Calculated properties

uncoated Cu2O(111) substrate, ordered monolayer of the thiol C6H5F9S (R-SH → RS* + H*, R = 1H,1H,2H,2H-perfluorohexyl, H* on a surface anion), molecules packed at 2.15 per nm², 2 to a cell; BEEF-vdW on rev-vdW-DF2 geometries (remark: not checked against measurements; a non-stoichiometric surface may be more stable; includes a rearrangement of the surface); reaction energy per molecule (from the uncoated surface and the gas, negative if favourable): -2.16 eV
bare (100)-oriented copper surface, ordered monolayer of the phosphonic acid C18H39O3P (R-PO(OH)2 → RPO3H* + ½ H2, R = octadecyl), molecules packed at 5.26 per nm², 2 to a cell; rev-vdW-DF2 (remark: not checked against measurements; a proton has passed between the heads, so the equation gives their average form); reaction energy per molecule (from the uncoated surface and the gas, negative if favourable): -3.18 eV; reaction energy per area (from the uncoated surface and the gas, negative if favourable): -16.7 eV/nm²
Al2O3(0001) (α phase, clean surface), ordered monolayer of the carboxylic acid C3H6O2 (R-COOH → RCOO* + H*, R = ethyl, H* on a surface anion), molecules packed at 2.56 per nm², 1 to a cell; rev-vdW-DF2 (remark: not checked against measurements); reaction energy per molecule (from the uncoated surface and the gas, negative if favourable): -2.34 eV; reaction energy per area (from the uncoated surface and the gas, negative if favourable): -6.0 eV/nm²
clean monoclinic HfO2(-111), ordered monolayer of the amine C4H11N (R-NH2 → RNH2*, R = butyl), molecules packed at 4.58 per nm², 2 to a cell; BEEF-vdW on rev-vdW-DF2 geometries (remark: not checked against measurements); reaction energy per molecule (from the uncoated surface and the gas, negative if favourable): -0.97 eV
bare (110)-oriented tungsten surface, ordered monolayer of the thiol C8H18S (R-SH → RS* + ½ H2, R = octyl), molecules packed at 3.54 per nm², 1 to a cell; BEEF-vdW on rev-vdW-DF2 geometries (remark: not checked against measurements); reaction energy per molecule (from the uncoated surface and the gas, negative if favourable): -2.61 eV; work function of the uncoated surface: 5.06 eV
bare Mo(110), ordered monolayer of the thiol C12H26S (R-SH → RS* + ½ H2, R = dodecyl), 4.09 molecules per nm², 2 per cell; BEEF-vdW on rev-vdW-DF2 geometries (remark: not checked against measurements); reaction energy per molecule (from the uncoated surface and the gas, negative if favourable): -2.94 eV; work function of the uncoated surface: 4.80 eV
hydroxylated α-quartz SiO2(0001) (9.7 geminal silanols/nm²), ordered monolayer of the silanetriol C8H20O3Si (O-H* + R-Si(OH)3 → O-Si(OH)2R* + H2O, R = octyl), molecules packed at 4.87 per nm², 1 to a cell; r²SCAN+rVV10 on rev-vdW-DF2 geometries (remark: not checked against measurements; the silanes aren't cross-linked); reaction energy per molecule (from the uncoated surface and the gas, negative if favourable): -1.05 eV
Si(111):H (1 H per topmost Si), ordered monolayer of the alkyne C12H5F17 (Si-H* + R-C≡CH → Si-CH=CHR*, R = 1H,1H,2H,2H-perfluorodecyl), molecules packed at 2.23 per nm², 2 to a cell; r²SCAN+rVV10 on rev-vdW-DF2 geometries (remark: not checked against measurements); reaction energy per molecule (from the uncoated surface and the gas, negative if favourable): -2.82 eV
uncoated TiN(100) substrate, ordered monolayer of the phosphonic acid C12H11O3P (R-PO(OH)2 → RPO3H* + ½ H2, R = biphenyl-4-yl), molecules packed at 3.2 per nm², 2 to a cell; r²SCAN+rVV10 on rev-vdW-DF2 geometries (remark: not checked against measurements); reaction energy per molecule (from the uncoated surface and the gas, negative if favourable): -3.93 eV; work function of the uncoated surface: 2.79 eV
bare (0001)-oriented ruthenium surface, ordered monolayer of the alkyne C20H38 (R-C≡CH → RCC* + ½ H2, R = octadecyl), molecules packed at 5.29 per nm², 1 to a cell; optB88-vdW on rev-vdW-DF2 geometries (remark: not checked against measurements); reaction energy per molecule (from the uncoated surface and the gas, negative if favourable): -4.24 eV
bare Co(0001), ordered monolayer of the sulfonic acid C12H26O3S (R-SO3H → RSO3* + ½ H2, R = dodecyl), 4.76 molecules per nm², 1 per cell; r²SCAN+rVV10 on rev-vdW-DF2 geometries (remark: not checked against measurements); reaction energy per molecule (from the uncoated surface and the gas, negative if favourable): -2.33 eV; work function of the uncoated surface: 5.12 eV
bare anatase TiO2(101), ordered monolayer of the thiol C2H6S (R-SH → RS* + H*, R = ethyl, H* on a surface anion), 3.45 molecules per nm², 2 per cell; r²SCAN+rVV10 on rev-vdW-DF2 geometries (remark: not checked against measurements; protons moved, so the layer isn't quite the equation's product); reaction energy per molecule (from the uncoated surface and the gas, negative if favourable): -0.98 eV